Computed values

[HSE06 hybrid DFT] Si, F–Au defect pair (Fᵢ–Au_Si), net spin moment: 1 μB for charge +1, 2 μB for charge 0 (remark: it has rearranged away from the named sites; the spin is unsure; such values missed their lab check): emission FWHM at 0 K for electron capture in charge state +1 = 0.08 eV, full width at half maximum of the emission band at 0 K for hole capture at charge 0 = 0.09 eV
[ωB97X-D3(BJ)] the transition state of the gas-phase reaction HfCpCl3 + SiH3NHSiH3 → Hf(N(SiH3)2)Cl3 + CpH, singlet path; second reactant: a molecular model of an imide bridge; surface modeled: silicon nitride (remark: another of the model's groups binds in the highest saddle, which may lie too low): incipient H–C bond distance = 1.35 angstrom, H–C Mayer bond order (forming bond) = 0.55
[LAK on r2SCAN geometries] a-In–Ga–Zn–O with cation ratio In:Ga:Zn = 3:1:1, In atom (bonded to 5 O; 3.87 Å from the defect) at an O vacancy holding one H (charge -1; as H on metal; the missing O was bonded to 3 In and 1 Ga; nearest metals Ga at 1.4 Å, In at 2.0 Å, In at 2.5 Å, In at 3.6 Å and Ga at 3.9 Å) (remark: such values missed their lab check, which had only other elements; a learned potential made the glass; metals trap two of the electrons, and in HSE06 such forms are almost never as stable as charge +1): ¹¹⁵In quadrupole coupling C_Q (eQV_zz/h) = 324 MHz
[r2SCAN meta-GGA] 4H-SiC, interstitial Ge diffusion, path: the lowest for long-range travel within one plane, charge +2 (remark: not checked against measurements): diffusion energy barrier = 2.06 eV
[optB86b-vdW on r2SCAN geometries] AlV₂C (P6₃/mmc, No. 194), interstitial Ru diffusion (remark: not checked against measurements): in-plane migration barrier, (001) plane = 0.41 eV, upper-bound activation energy for migration in three dimensions = 6.11 eV, E_sol of Ru at the highest saddle point (μ_Ru = E_bulk) = 3.28 eV
[r2SCAN+rVV10] α-cristobalite SiO2(101) with 4.9 single silanols per nm², S atom (in a molecule with no bond to the surface; bonded to 3 O and C) of intact adsorbed MeSO3H, coverage 0.61 per nm²: smallest bonded S–O distance = 1.42 angstrom, longest S–O bond = 1.56 angstrom, d(S–C) = 1.77 angstrom, height z (z = 0 at the top heavy atom of the adsorbate-free surface) = 2.2 angstrom
[RPBE//rev-vdW-DF2] (CH₃)₃CN/Al₃Ta(110) (Al-terminated) (remark: the same calculation in rev-vdW-DF2 missed its lab check): reaction energy to form it from the gases CH₄, NH₃ and H₂ = 3.34 eV
[PBEsol ΔSCF on r2SCAN+rVV10 geometries] bare (0001)-oriented cobalt surface, Cl atom (bonded to Mo, and to 3 Co of the surface; one of 2 alike) of intact adsorbed MoCl5, at a coverage of 1.19/nm² (remark: its lab check passed, but had no case like this; at best metastable, as a reacted form is lower): binding energy of the Cl 2p3/2 photoemission line (zero at the Fermi level, calibrated using one measured line) = 199.02 eV